* Ba5MgAg4 [P4/mmm]: r2SCAN volume-normalized absorption cross section of a small nanosphere in water (400–700 nm) 21 μm²/μm³, volume-normalized absorption cross section of a small nanosphere in water (700–1350 nm) 17 μm²/μm³
* Hf3Ni2Ru [P4/mmm]: r2SCAN volume-normalized absorption cross section of a small nanosphere in water (400–700 nm) 15 μm²/μm³, volume-normalized absorption cross section of a small nanosphere in water (700–1350 nm) 6.7 μm²/μm³
* YbAgSb [Pnma]: r2SCAN volume-normalized absorption cross section of a small nanosphere in water (400–700 nm) 8.1 μm²/μm³, volume-normalized absorption cross section of a small nanosphere in water (700–1350 nm) 3.9 μm²/μm³
* Y2AuSn3 [Fmmm]: r2SCAN volume-normalized absorption cross section of a small nanosphere in water (400–700 nm) 16 μm²/μm³, volume-normalized absorption cross section of a small nanosphere in water (700–1350 nm) 4.4 μm²/μm³
* YbCuSb [P63/mmc]: r2SCAN volume-normalized absorption cross section of a small nanosphere in water (400–700 nm) 12 μm²/μm³, volume-normalized absorption cross section of a small nanosphere in water (700–1350 nm) 4.1 μm²/μm³
* ZnAl3 [R-3m]: r2SCAN volume-normalized absorption cross section of a small nanosphere in water (400–700 nm) 3.3 μm²/μm³, volume-normalized absorption cross section of a small nanosphere in water (700–1350 nm) 0.90 μm²/μm³
* Ta2ZnGa2Al3 [P-4m2]: r2SCAN volume-normalized absorption cross section of a small nanosphere in water (400–700 nm) 7.2 μm²/μm³, volume-normalized absorption cross section of a small nanosphere in water (700–1350 nm) 3.8 μm²/μm³
* MgAu3 [Cmcm]: r2SCAN volume-normalized absorption cross section of a small nanosphere in water (400–700 nm) 25 μm²/μm³, volume-normalized absorption cross section of a small nanosphere in water (700–1350 nm) 1.8 μm²/μm³
* BaSrCuGa [R3m]: r2SCAN+rVV10 volume-normalized absorption cross section of a small nanosphere in water (400–700 nm) 50 μm²/μm³, volume-normalized absorption cross section of a small nanosphere in water (700–1350 nm) 5.9 μm²/μm³
* UNiGa5 [P4/mmm]: r2SCAN volume-normalized absorption cross section of a small nanosphere in water (400–700 nm) 12 μm²/μm³, volume-normalized absorption cross section of a small nanosphere in water (700–1350 nm) 4.0 μm²/μm³
* NiRhGe2 [Pmn21]: r2SCAN volume-normalized absorption cross section of a small nanosphere in water (400–700 nm) 12 μm²/μm³, volume-normalized absorption cross section of a small nanosphere in water (700–1350 nm) 3.5 μm²/μm³
* SrCa2Pd3Pt6 [R-3m]: r2SCAN volume-normalized absorption cross section of a small nanosphere in water (400–700 nm) 19 μm²/μm³, volume-normalized absorption cross section of a small nanosphere in water (700–1350 nm) 4.3 μm²/μm³
* Mg4NiIr [P4/mmm]: r2SCAN volume-normalized absorption cross section of a small nanosphere in water (400–700 nm) 16 μm²/μm³, volume-normalized absorption cross section of a small nanosphere in water (700–1350 nm) 7.1 μm²/μm³
* Y2Ni3PtIn2 [P3m1]: r2SCAN volume-normalized absorption cross section of a small nanosphere in water (400–700 nm) 24 μm²/μm³, volume-normalized absorption cross section of a small nanosphere in water (700–1350 nm) 5.8 μm²/μm³
* Ag2AuGa2 [C2/c]: r2SCAN volume-normalized absorption cross section of a small nanosphere in water (400–700 nm) 11 μm²/μm³, volume-normalized absorption cross section of a small nanosphere in water (700–1350 nm) 3.1 μm²/μm³
* SrLaGa4 [P6/mmm]: r2SCAN volume-normalized absorption cross section of a small nanosphere in water (400–700 nm) 14 μm²/μm³, volume-normalized absorption cross section of a small nanosphere in water (700–1350 nm) 5.5 μm²/μm³
* TaNb3W2Mo6 [Immm]: r2SCAN volume-normalized absorption cross section of a small nanosphere in water (400–700 nm) 11 μm²/μm³, volume-normalized absorption cross section of a small nanosphere in water (700–1350 nm) 3.8 μm²/μm³
* Y3AuGa3 [C2/m]: r2SCAN volume-normalized absorption cross section of a small nanosphere in water (400–700 nm) 20 μm²/μm³, volume-normalized absorption cross section of a small nanosphere in water (700–1350 nm) 6.3 μm²/μm³
* CuAu3Al2 [Imma]: r2SCAN volume-normalized absorption cross section of a small nanosphere in water (400–700 nm) 15 μm²/μm³, volume-normalized absorption cross section of a small nanosphere in water (700–1350 nm) 3.6 μm²/μm³
* Ca2Zn7Al [P-4m2]: r2SCAN volume-normalized absorption cross section of a small nanosphere in water (400–700 nm) 23 μm²/μm³, volume-normalized absorption cross section of a small nanosphere in water (700–1350 nm) 3.8 μm²/μm³
* Au2Ga [Cmc21]: r2SCAN volume-normalized absorption cross section of a small nanosphere in water (400–700 nm) 11 μm²/μm³, volume-normalized absorption cross section of a small nanosphere in water (700–1350 nm) 2.3 μm²/μm³
* Y2Ag3Sn [Fmmm]: r2SCAN volume-normalized absorption cross section of a small nanosphere in water (400–700 nm) 25 μm²/μm³, volume-normalized absorption cross section of a small nanosphere in water (700–1350 nm) 6.9 μm²/μm³
* Y2Au3Ga2 [C2/m]: r2SCAN volume-normalized absorption cross section of a small nanosphere in water (400–700 nm) 17 μm²/μm³, volume-normalized absorption cross section of a small nanosphere in water (700–1350 nm) 5.0 μm²/μm³
* Fe2VGa [P4/mmm]: r2SCAN volume-normalized absorption cross section of a small nanosphere in water (400–700 nm) 9.8 μm²/μm³, volume-normalized absorption cross section of a small nanosphere in water (700–1350 nm) 3.0 μm²/μm³